{"compound": "Sc6Sn2O", "space_group": "P-3m1", "method": "r²SCAN", "field gradient Vzz (O) [×10²¹ V/m²]": -0.94, "field gradient's asymmetry (O)": 0.00, "quadrupole coupling size (O) [MHz]": 0.581, "highest NQR line (O) [MHz]": 0.174}